Q: What does rev-vdW-DF2 give for LaPdGeN (No. 129)?
A: The energy of formation is -1.00 eV per atom.